* rhombohedral Pd3In2S2 (R-3m, no. 166), V_S^× defect, 28-atom cell: PBEsol average DOS within approximately ±0.4 eV of the Fermi level 0.452 states/eV per atom
* WSeTe (Pmmn), sheet, 2 layers: r2SCAN ionization potential (IP) 4.94 eV
* monoclinic Ba3Sc2Bi4 (C2/m, no. 12): PBEsol E_form -0.82 eV atom⁻¹
* orthorhombic IrPTe (Pmn2_1, no. 31), (010) face, 4.9 Å film: SOGGA specific surface energy 1.54 J/m2
* tetragonal Fe3Co4Pt (I4/mmm, no. 139): PBEsol average DOS within approximately ±0.4 eV of the Fermi level 0.837 states/eV per atom, DOS spin polarization near EF -47.82 %, highest spin moment of any atom 2.865 Bohr magnetons
* In18Ga6SbSe23 (P31m): r2SCAN+D4 calculated widest band gap in the vicinity of the Fermi level 0.490 eV, calculated energy gap between occupied and unoccupied states 0.000 eV
* Ru2CoNiGe4 (Cm), (010) surface, 7.5 Å film: PBEsol specific surface energy 1.76 J/m2
* MoCoNi2Si5 (I-4m2): r2SCAN-L average DOS within approximately ±0.4 eV of the Fermi level 0.441 states/eV per atom